DFT results

* Hf2 O12 Pb4 Sn1 Ti1 in Imm2, no. 44: SCAN (remark: doubtful: it includes the strain energy of another functional's geometry) enthalpy of mixing ΔH_mix from the Amm2 end members Pb2HfTiO6 and Pb2HfSnO6 -1.601 meV per atom